Computed values

crystal; symmetry; case; experimental value; theory; remark; result
orthorhombic CdBeSe2; Pmc21; -; -; HSE; -; atomic volume 22.4 Å³/atom
tetragonal SnTl2Te; I-42d; -; -; HSE; -; atomic volume 39.1 Å³/atom
hexagonal MgBaOPo; P63mc; (0001) in-plane biaxial strain of +1%; -; HSE; -; lowest zone-center optical phonon frequency (negative if imaginary) 35.86 cm^-1
Pb7Se4Te3; R3m; -; -; r²SCAN; -; atomic volume 31.7 Å³/atom
monoclinic Zr2Mg; C2/m; -; -; GGA-PBEsol; -; near-Fermi-level density of states (DOS, window half-width ≈ 0.4 eV) 0.909 states/eV per atom
tetragonal MgBaNF; P4/nmm; -; -; WC; doubtful; directional harmonic mean hole mass ⟨1/mh*⟩⁻¹ 1.723 m_0
In2Br4ICl; Cm; -; -; HSE06+D3; -; "density ρ 4.441 g/cm³; mean distance to the closest neighbouring atom 2.664 Å; lattice parameter a 6.832 Å; unit cell dimension b 11.84 Å; unit-cell parameter c 6.977 Å; conventional-cell β 109.5 degrees"
orthorhombic PtCa2O4; Cmmm; -; -; SG4; -; directional harmonic mean hole mass ⟨1/mh*⟩⁻¹ 1.684 m_0
triclinic Li6Br2I3Cl; P1; -; -; r²SCAN; -; static εr 5.0
rhombohedral GaZn3ScS6; R3m; -; -; MACE-MPA-0 (machine-learned potential); -; "Voigt–Reuss–Hill shear modulus 26.19 GPa; VRH Young's modulus 68.82 GPa; c11 102.5 GPa; c12 45.02 GPa; c13 40.11 GPa; c33 99.74 GPa"
monoclinic Ga6P3NSb2; Cm; -; -; GGA-PBEsol; doubtful: the cell and its end members may not have kept one structure; E_mix (ref. Ga3P2Sb and Ga3N2Sb, both Cm) 54.75 meV per atom
tetragonal Ga2Zn2Y; I4/mmm; -; -; AM05; -; near-Fermi-level density of states (DOS, window half-width ≈ 0.2 eV) 0.246 states/eV per atom
monoclinic YIn3Sb2Te6; Cm; -; -; PET-OMAD-S (machine-learned potential); -; "shear sound speed (polycrystalline) 1.473 km/s; θD from the mean sound velocity 153.9 K"
trigonal Zn5MgTe6; P3m1; -; -; GGA-PBEsol; -; CBM effective mass 0.10 m_0
Sc3ZnIn3Si2; P-62m; -; -; GGA-PBEsol; -; ρ(300 K) 54.9 μΩ cm
Td-WSe2; -; -; WSe2 (P63/mmc): density = 9.2 g/cm³; r2SCAN+D3(BJ); -; "density ρ 8.942 g/cm³; mean distance to the closest neighbouring atom 2.540 Å; lattice parameter a 3.302 Å; unit cell dimension b 5.906 Å; unit-cell parameter c 13.02 Å; minimum distance from W to any other atom 2.509 Å"